Calculations on monoclinic CdSnSbP (#9) with r²SCAN+rVV10 yield a phonon free energy Fph(50 K) of 28 meV per atom, a phonon free energy Fph(100 K) of 21 meV per atom, a phonon free energy Fph(200 K) of -3 meV per atom, a phonon free energy Fph(298 K) of -38 meV per atom, a phonon free energy Fph(600 K) of -189 meV per atom and a phonon free energy Fph(1000 K) of -448 meV per atom.

Calculations on BiF3 (Pnma) with r2SCAN yield a phonon free energy Fph(50 K) of 37 meV per atom, a phonon free energy Fph(100 K) of 34 meV per atom, a phonon free energy Fph(200 K) of 17 meV per atom, a phonon free energy Fph(298 K) of -10 meV per atom, a phonon free energy Fph(600 K) of -133 meV per atom and a phonon free energy Fph(1000 K) of -357 meV per atom.

Calculations on RuIrO4 (I41md) with r2SCAN yield a phonon free energy Fph(50 K) of 81 meV per atom, a phonon free energy Fph(100 K) of 80 meV per atom, a phonon free energy Fph(200 K) of 74 meV per atom, a phonon free energy Fph(298 K) of 62 meV per atom, a phonon free energy Fph(600 K) of -8 meV per atom and a phonon free energy Fph(1000 K) of -154 meV per atom.

Calculations on epsilon-Fe2O3 with r²SCAN+U yield a phonon free energy Fph(50 K) of 67 meV per atom, a phonon free energy Fph(100 K) of 66 meV per atom, a phonon free energy Fph(200 K) of 59 meV per atom, a phonon free energy Fph(298 K) of 44 meV per atom, a phonon free energy Fph(600 K) of -38 meV per atom and a phonon free energy Fph(1000 K) of -202 meV per atom.

Calculations on CsCl-type YbIn with r2SCAN yield a phonon free energy Fph(50 K) of 13 meV per atom, a phonon free energy Fph(100 K) of 4 meV per atom, a phonon free energy Fph(200 K) of -31 meV per atom, a phonon free energy Fph(298 K) of -78 meV per atom, a phonon free energy Fph(600 K) of -265 meV per atom and a phonon free energy Fph(1000 K) of -575 meV per atom.

With r2SCAN, we obtain for tetragonal HfP2S6 (#84) a phonon free energy Fph(50 K) of 50 meV per atom, a phonon free energy Fph(100 K) of 46 meV per atom, a phonon free energy Fph(200 K) of 32 meV per atom, a phonon free energy Fph(298 K) of 8 meV per atom, a phonon free energy Fph(600 K) of -104 meV per atom and a phonon free energy Fph(1000 K) of -310 meV per atom.

With r2SCAN, we obtain for K3MoO3(PO4) (C2/m) a phonon free energy Fph(50 K) of 70 meV per atom, a phonon free energy Fph(100 K) of 67 meV per atom, a phonon free energy Fph(200 K) of 54 meV per atom, a phonon free energy Fph(298 K) of 33 meV per atom, a phonon free energy Fph(600 K) of -65 meV per atom and a phonon free energy Fph(1000 K) of -250 meV per atom.

Calculations on orthorhombic CuCrHfS4 (#74) with r2SCAN yield a phonon free energy Fph(50 K) of 41 meV per atom, a phonon free energy Fph(100 K) of 38 meV per atom, a phonon free energy Fph(200 K) of 23 meV per atom, a phonon free energy Fph(298 K) of -2 meV per atom, a phonon free energy Fph(600 K) of -119 meV per atom and a phonon free energy Fph(1000 K) of -332 meV per atom.

With r²SCAN+rVV10, we obtain for triclinic C5H6O4 (#2) a phonon free energy Fph(50 K) of 202 meV per atom, a phonon free energy Fph(100 K) of 201 meV per atom, a phonon free energy Fph(200 K) of 195 meV per atom, a phonon free energy Fph(298 K) of 185 meV per atom, a phonon free energy Fph(600 K) of 135 meV per atom and a phonon free energy Fph(1000 K) of 31 meV per atom.

Calculations on Zn2VO(PO4)2 (I4cm) with r²SCAN+U yield a phonon free energy Fph(50 K) of 86 meV per atom, a phonon free energy Fph(100 K) of 84 meV per atom, a phonon free energy Fph(200 K) of 75 meV per atom, a phonon free energy Fph(298 K) of 59 meV per atom, a phonon free energy Fph(600 K) of -22 meV per atom and a phonon free energy Fph(1000 K) of -182 meV per atom.

With r²SCAN+U+rVV10, we obtain for rhombohedral VF3·3H2O (#160) a phonon free energy Fph(50 K) of 178 meV per atom, a phonon free energy Fph(100 K) of 177 meV per atom, a phonon free energy Fph(200 K) of 170 meV per atom, a phonon free energy Fph(298 K) of 158 meV per atom, a phonon free energy Fph(600 K) of 95 meV per atom and a phonon free energy Fph(1000 K) of -31 meV per atom.

Calculations on rhombohedral InNbO3 (#148) with r²SCAN+rVV10 yield a phonon free energy Fph(50 K) of 58 meV per atom, a phonon free energy Fph(100 K) of 54 meV per atom, a phonon free energy Fph(200 K) of 39 meV per atom, a phonon free energy Fph(298 K) of 16 meV per atom, a phonon free energy Fph(600 K) of -91 meV per atom and a phonon free energy Fph(1000 K) of -289 meV per atom.